DFT results

Task: estimate the SevenNet-l3i5 (machine-learned potential) result for As1 N2 Sb1 Zr4 (P$\bar{6}$m2) (remark: doubtful: it relaxed to a cell whose proportions differ from the given one's by over 8%).
Answer: bulk modulus 166 GPa